Simulation summary

crystal & space group & method & VBM depth below vacuum [eV] \\
\hline
Sc6MoO12(0001) surface & R-3 & r2SCAN & 6.98 \\